{"formula": "SrFeP2O7", "sg": "P21/c", "case": "(011) surface, ending in Sr over half a plane of O, Fe and O, from the bulk band edges", "xc": "hybrid DFT (HSE06)", "ionization energy [eV]": 4.64}
{"formula": "β-Gd2B4O9(10-1) surface", "case": "BO-terminated, with O beneath, from the bulk band edges", "xc": "DFT (r2SCAN)", "ionization energy [eV]": 7.51}
{"formula": "GaAs", "case": "V_As-Si_Ga associate", "xc": "hybrid DFT (HSE06)", "remark": "Si_Ga–v_As can rearrange into a lower defect", "net spin magnetic moment ms at defect charge +2 [μ_B]": 0, "net spin magnetic moment ms at defect charge 0 [μ_B]": 0}
{"formula": "InWO4", "sg": "Cmmm", "case": "(331) surface, ending in O over InWO2", "xc": "r2SCAN+U", "mean tensile surface stress (τ11 + τ22)/2 [N/m]": 0.3}
{"formula": "Zr4NbC5(001) surface", "sg": "I4/mmm, No. 139", "case": "ZrC-terminated, with ZrC and NbC beneath", "xc": "DFT (r2SCAN)", "displacement of surface carbon atoms away from the middle of the slab [Å]": -0.01, "displacement of surface zirconium atoms away from the middle of the slab [Å]": -0.10}
{"formula": "WFe2", "sg": "P6_3/mmc, No. 194", "case": "Si at infinite dilution", "xc": "DFT (r2SCAN)", "remark": "it replaces Fe; with a chemical potential of 0.0 eV for the replaced atom", "E_sol relative to the pure solute element [eV]": -1.57}
{"formula": "β-SeO2(110) surface", "sg": "Pmc2_1, No. 26", "case": "O-terminated, with SeO beneath, from the bulk band edges", "xc": "r2SCAN+rVV10", "E_vac − E_CBM [eV]": 3.67}
{"formula": "Ca2Bi2Se5", "sg": "P-3m1, No. 164", "case": "La_Ca center", "xc": "hybrid DFT (HSE06)", "donor level (0/1+) above Ev [eV]": 1.44, "donor level (0/1+) below Ec [eV]": 0.00}
{"formula": "elpasolite Rb2KBiF6(110) surface", "case": "terminated by 2 F, with Rb2KBiF2 beneath", "xc": "DFT (r2SCAN)", "displacement of surface fluorine atoms away from the middle of the slab [Å]": -0.57}
{"formula": "BeGeP2", "sg": "I-42d", "case": "Ge on P's site", "xc": "DD-RSH-CAM", "donor level (0/1+) above Ev [eV]": 0.11, "donor level (0/1+) below Ec [eV]": 1.58, "acceptor level (1-/0) above Ev [eV]": 0.66, "acceptor level (1-/0) below Ec [eV]": 1.03}
{"formula": "Dy3CuGeSe7", "sg": "P6_3, No. 173", "case": "Zr_Dy center", "xc": "r2SCAN with HSE06 band edges", "remark": "further charges may be stable", "unpaired electron count excluding 4f shells at charge +1": 0.00, "unpaired electron count excluding 4f shells at charge 0": 1}
{"formula": "Zn3P2S8", "sg": "P-4n2, No. 118", "case": "F_S center, 8i Wyckoff site with reduced coordinates (0.03, 0.24, 0.37)", "xc": "r2SCAN with HSE06 band edges", "zero-phonon line for electron capture in charge state 0 [eV]": 1.96, "reorganization energy for electron capture by the q = 0 defect [eV]": 1.33, "mean energy of the phonons coupled to electron capture by a center of charge 0 [meV]": 36, "lower-bound estimate of the Huang–Rhys parameter S for electron trapping in charge state 0": 36.7, "classical barrier for electron capture by multiphonon emission at a center of charge 0 [eV]": 0.07}
{"formula": "Ba2MnSi2O7(010) surface", "sg": "C2/c, No. 15", "case": "terminated by 2 Ba, with 2 O beneath, from the bulk band edges", "xc": "hybrid DFT (HSE06)", "ionization energy [eV]": 3.62}
{"formula": "CaNb2O4", "sg": "Pbcm, No. 57", "case": "V_Ca center, in the growth environment that most promotes this defect", "xc": "r2SCAN with HSE06 band edges", "remark": "further charges may be stable", "formation energy E_f of the defect with charge -2 for a Fermi level at the top of the valence band [eV]": 1.60}
{"formula": "Ca3HfZr2N6", "sg": "C2/m, No. 12", "case": "Li_Ca center, site 2a: 0 0 0", "xc": "DD-RSH-CAM", "acceptor level (1-/0) above Ev [eV]": 0.00, "acceptor level (1-/0) below Ec [eV]": 1.54}
{"formula": "Zn2Sn2As3P", "sg": "C2", "case": "P vacancy, in the growth that favours it most", "xc": "r2SCAN+rVV10 with HSE06 band edges", "remark": "further charges may be stable", "formation energy E_f of the defect with charge +1 for a Fermi level at the top of the valence band [eV]": 1.48, "formation energy E_f of the defect with charge 0 for a Fermi level at the top of the valence band [eV]": 1.38, "formation energy E_f of the defect with charge -1 for a Fermi level at the top of the valence band [eV]": 1.94, "formation energy E_f of the defect with charge -2 for a Fermi level at the top of the valence band [eV]": 3.52, "formation energy E_f of the defect with charge -3 for a Fermi level at the top of the valence band [eV]": 4.83}